First-principles data

With PBEsol (partly with r2SCAN force constants) + T-matrix and Boltzmann transport, we obtain for interstitial H in alpha-Al2O3 (R-3c) (charge +1, no free-carrier scattering, 1e20 defects/cm³) (remark: the same calculation in r2SCAN missed its lab check on dopants that give free carriers; the defect's scattering is probably a little low) an in-plane (⊥ c) lattice thermal conductivity at 300 K of 33.5 W m-1 K-1 and a phonon thermal conductivity parallel to the c-axis at T = 300 K of 34.0 W m-1 K-1.

With PBEsol (partly with r2SCAN force constants) + T-matrix and Boltzmann transport, we obtain for $\mathrm{Be_{Ge}}$ in Ge (charge state -2, free-carrier scattering neglected, defect concentration 1 × 10²⁰ cm⁻³) (remark: the same calculation in r2SCAN missed its lab check on dopants that give free carriers; from a small supercell, whose images affect the defect strongly; the host's gap nearly or wholly closes in this functional) a κ$_{lat}$ at 300 K with boundary scattering (L = 20 nm) of 6.27 W m-1 K-1, a κ$_{lat}$ at 300 K with boundary scattering (L = 100 nm) of 12.5 W m-1 K-1 and a κ$_{lat}$ at 300 K with boundary scattering (L = 1000 nm) of 22.6 W m-1 K-1.

With HSE06 (partly with r2SCAN force constants) + T-matrix and Boltzmann transport, we obtain for Ca on Si's site in 4H-SiC (P63mc) (4H polytype, quasi-cubic (k) Si site, charge +1, 3 unpaired electrons, no free-carrier scattering, averaged over directions) (remark: the same calculation in r2SCAN missed its lab check on dopants that give free carriers; the defect's scattering is probably a little low; leaves out scattering by the defect's spin or reorientation; from a small supercell, whose images affect the defect strongly) a lattice thermal conductivity (LTC) with 1 × 10^17 defects/cm^3 at T = 300 K of 466 W m-1 K-1, a lattice thermal conductivity at 300 K for a defect concentration of 1 × 10¹⁸ cm⁻³ of 430 W m-1 K-1, a phonon thermal conductivity at 300 K and a defect density of 1 × 10¹⁹ cm⁻³ of 326 W m-1 K-1 and a κ$_{ph}$ (T = 300 K, N$_{def}$ = 1 × 10²⁰ cm⁻³) of 161 W m-1 K-1.

With PBEsol (partly with r2SCAN force constants) + T-matrix and Boltzmann transport, we obtain for $\mathrm{Br_{N}}$ in GaN (q = +2, defect density 1×10²⁰ cm⁻³, without phonon-carrier scattering, orientational average) (remark: the same calculation in r2SCAN missed its lab check on dopants that give free carriers) a lattice thermal conductivity κ$_L$ at 300 K in the mass-only approximation for defect scattering of 155 W m-1 K-1.

With HSE06 (partly with r2SCAN force constants) + T-matrix and Boltzmann transport, we obtain for $\mathrm{Sn_{As}}$ in InAs (defects of charge -1, ignoring scattering from mobile carriers) (remark: the same calculation in r2SCAN missed its lab check on dopants that give free carriers; the defect's scattering is probably a little low) a lattice thermal conductivity (LTC) with 1 × 10^17 defects/cm^3 at T = 300 K of 27.2 W m-1 K-1, a lattice thermal conductivity at 300 K for a defect concentration of 1 × 10¹⁸ cm⁻³ of 27.0 W m-1 K-1, a phonon thermal conductivity at 300 K and a defect density of 1 × 10¹⁹ cm⁻³ of 25.5 W m-1 K-1, a κ$_{ph}$ (T = 300 K, N$_{def}$ = 1 × 10²⁰ cm⁻³) of 19.3 W m-1 K-1 and a κ$_{ph}$ (T = 300 K, n$_{def}$ = 1 × 10²¹ cm⁻³) of 10.7 W m-1 K-1.

Calculations on interstitial Na in wurtzite AlN (P63mc) (charge +1, no free-carrier scattering, 1e20 defects/cm³) with HSE06 (partly with r2SCAN force constants) + T-matrix and Boltzmann transport (remark: the same calculation in r2SCAN missed its lab check on dopants that give free carriers; the defect's scattering is probably a little low) yield an in-plane (⊥ c) lattice thermal conductivity at 300 K of 221 W m-1 K-1 and a phonon thermal conductivity parallel to the c-axis at T = 300 K of 196 W m-1 K-1.

Calculations on $\mathrm{S_{O}}$ in beta-Ga$_2$O$_3$ (C2/m) (threefold-coordinated O site with two octahedral Ga neighbors, neutral charge state, defect concentration 1×10²⁰ cm⁻³, directionally averaged) with PBEsol (partly with r2SCAN force constants) + T-matrix and Boltzmann transport (remark: the same calculation in r2SCAN missed its lab check) yield a lattice thermal conductivity κ$_L$ at 300 K in the mass-only approximation for defect scattering of 16.8 W m-1 K-1 and a LTC at 300 K with the defect modelled solely by changes in interatomic force constants of 15.9 W m-1 K-1.

Calculations on Ta on B's site in BN (F-43m) (charge +2, no free-carrier scattering) with r2SCAN + T-matrix and Boltzmann transport (remark: this method missed its lab check on dopants that give free carriers; the defect's scattering is probably a little low) yield a lattice thermal conductivity (LTC) with 1 × 10^17 defects/cm^3 at T = 300 K of 805 W m-1 K-1, a lattice thermal conductivity at 300 K for a defect concentration of 1 × 10¹⁸ cm⁻³ of 770 W m-1 K-1, a phonon thermal conductivity at 300 K and a defect density of 1 × 10¹⁹ cm⁻³ of 596 W m-1 K-1, a κ$_{ph}$ (T = 300 K, N$_{def}$ = 1 × 10²⁰ cm⁻³) of 240 W m-1 K-1 and a κ$_{ph}$ (T = 300 K, n$_{def}$ = 1 × 10²¹ cm⁻³) of 50.7 W m-1 K-1.